| Compound | System | Method | Remark | Result |
|---|---|---|---|---|
| In-doped wurtzite Al<sub>0.75</sub>Sc<sub>0.25</sub>N with In on 8.33% of cation sites | zero stress, single Al<sub>32</sub>Sc<sub>12</sub>In<sub>4</sub>N<sub>48</sub> SQS, monodomain state | LDA | not checked against measurements | piezoelectric modulus e<sub>33</sub> 2.25 C/m2; piezoelectric modulus e<sub>31</sub> -0.74 C/m2; piezoelectric modulus e<sub>15</sub> -0.33 C/m2; clamped-film piezoelectric coefficient e<sub>31</sub>,f -1.98 C/m2 |
| wurtzite-type AlN with calcium substituted on 4.17% and tantalum on 2.08% of the cation sites | zero stress, single Al<sub>45</sub>Ca<sub>2</sub>TaN<sub>48</sub> SQS, monodomain state | r2SCAN+rVV10 | not checked against measurements | piezoelectric modulus e<sub>33</sub> 1.60 C/m2; piezoelectric modulus e<sub>31</sub> -0.60 C/m2; piezoelectric modulus e<sub>15</sub> -0.33 C/m2; clamped-film piezoelectric coefficient e<sub>31</sub>,f -1.14 C/m2 |
| wurtzite-type AlN with calcium substituted on 16.7% and titanium on 16.7% of the cation sites | (0001) film, +3% biaxial strain, one Al<sub>32</sub>Ca<sub>8</sub>Ti<sub>8</sub>N<sub>48</sub> SQS, single-domain | LDA | not checked against measurements | piezoelectric modulus e<sub>33</sub> 2.60 C/m2; piezoelectric modulus e<sub>31</sub> -0.45 C/m2; piezoelectric modulus e<sub>15</sub> -0.15 C/m2; clamped-film piezoelectric coefficient e<sub>31</sub>,f -2.25 C/m2 |
| Sc-substituted polar orthorhombic HfO<sub>2</sub> with Sc on 12.5% of cation sites and 3.12% of the O sites vacant to compensate it | ε<sub>biax</sub> = +2%, (111) film, one Hf<sub>28</sub>Sc<sub>4</sub>O<sub>62</sub> SQS, monodomain, axes: 1 long, 3 along P (P = 0 in fluorite) | LDA | not checked against measurements | piezoelectric modulus e<sub>33</sub> -0.38 C/m2; piezoelectric modulus e<sub>31</sub> -0.58 C/m2; piezoelectric modulus e<sub>32</sub> -0.82 C/m2; piezoelectric modulus e<sub>15</sub> 0.07 C/m2; piezoelectric modulus e<sub>24</sub> 0.83 C/m2 |